Simulation summary

BiMg$_{2}$Na$_{3}$O$_{6}$ (C2/m, no. 12) was studied in r2SCAN-L, where its volume equals 11.5 Å³/atom.